Ti4Co5Cu in P4/mmm, (101) surface plane, 8.7 Å slab by PET-OMat-S (machine-learned potential) => surface energy 2.30 J/m2
Rh in R-3m, (0001) surface plane, 19.6 Å slab by GGA-PBEsol => surface energy 2.33 J/m2
Ti6CN2 in P42/mnm, (001) surface, 13.7 Å film by r²SCAN => surface energy 2.88 J/m2
MgY2Se3 in I4/mmm, (110) surface, 11.2 Å film by GGA-PBEsol => surface energy 0.56 J/m2
CeAgPb in P6_3mc, (10-10) surface plane, 4.2 Å slab by DFT-LDA (remark: doubtful: it includes the strain energy of another functional's geometry) => surface energy 1.24 J/m2
HgZn3SSe3 in Cm, (010) surface plane, 4.0 Å slab by GGA-PBEsol => surface energy 0.29 J/m2
Ge3C in Imm2, (010) surface plane, 11.8 Å slab by r²SCAN => surface energy 0.10 J/m2
HfTi2C in Cmmm, (100) surface plane, 11.4 Å slab by GGA-PBEsol => surface energy 2.06 J/m2
Pd2CuAl in I4/mmm, (100) surface plane, 6.0 Å slab by vdW-DF2 (remark: doubtful: it includes the strain energy of another functional's geometry) => surface energy 1.09 J/m2
TiTaCu in P4/nmm, (100) surface plane, 4.8 Å slab by r²SCAN => surface energy 2.32 J/m2
Ba8Ca in I4/mmm, (100) surface plane, 19.1 Å slab by r²SCAN+rVV10 => surface energy 0.47 J/m2
Mg6RhAg2 in P-3m1, (10-10) surface plane, 8.0 Å slab by WC (remark: doubtful: it includes the strain energy of another functional's geometry) => surface energy 0.98 J/m2
GdNbO4 in P2/c, (001) surface plane, 10.6 Å slab by r²SCAN => surface energy 1.03 J/m2
Sc4Zr5 in I4/mmm, (110) surface, 20.2 Å film by mBEEF (remark: doubtful: it includes the strain energy of another functional's geometry) => surface energy 1.09 J/m2
ScRuPtSn in I-4m2, (100) surface, 4.3 Å film by r²SCAN => surface energy 1.49 J/m2
Co2PdNi3 in C2/m, (010) surface plane, 11.4 Å slab by EAM (force field) => surface energy 2.07 J/m2